Task: estimate the r2SCAN result for BeSiP2 (I-42d).
Answer: formation enthalpy -0.45 eV per atom